Computed values

Formula  Space group  System  Method  Result
tetragonal AgIn₃Sb₂Te₂  P-4m2  -  DFT (r2SCAN)  magnetic moment per atom 0.00 μB/atom
Sr3CrSe5  P63/mcm  (11-20) surface  DFT (r2SCAN)  vacuum work function 2.96 eV
monoclinic Sc₅TeS₅  C2/m  -  DFT (r2SCAN)  magnetic moment per atom 0.00 μB/atom
trigonal LaNb₇O₁₉  P321  -  a learned potential, harmonic, on a structure that the potential relaxed and DFT didn't  frequency of the softest zone-centre optic mode with a machine-learning interatomic potential (negative when imaginary) 13 cm-1; ML-potential frequency of the top Gamma-point phonon excluding the LO shift 1004 cm-1; lowest vibrational wavenumber among modes that double the unit cell (machine-learned force field, negative when imaginary) -61 cm-1; imaginary soft-mode frequency from an ML potential (most negative value, 0 if none) -61 cm-1; highest phonon wavenumber calculated with a machine-learning force field 1068 cm-1
Na3Cd2Cl7  Cmc21  -  DFT (r2SCAN)  ΔEf -1.72 eV per atom
AgHg2AlTe4  I-42m  -  HSEsol  calculated min. direct gap 0.94 eV; calculated electronic band gap Eg with SOC included 0.67 eV; theoretical density 6.83 g/cm³; ΔE vs. competing phases 3 meV per atom
orthorhombic PbZnVO₄(OH) (lead zinc vanadate hydroxide)  P2₁2₁2₁  -  r2SCAN+U  bulk modulus B0 86 GPa
tetragonal RbAuTe₂  P4/mbm  -  r2SCAN+rVV10  ΔEf -0.60 eV per atom
Zr3InC2  P63/mmc  -  DFT (r2SCAN)  average volume per atom 16.6 Å^3/atom
orthorhombic BaCuO₂ (barium cuprate)  Cmcm  -  DFT (r2SCAN)  magnetic moment per atom 0.00 μB/atom
wallisite TlPbCuAs₂S₅  -  non-spin-polarized  r2SCANh  ΔEf -0.38 eV per atom
monoclinic Pd₇Se₂  P2₁/c  -  DFT (r2SCAN)  theoretical density 10.54 g/cm³; ΔE vs. competing phases 17 meV per atom; E_coh 3.92 eV per atom; density of states at the Fermi level 0.47 per eV per atom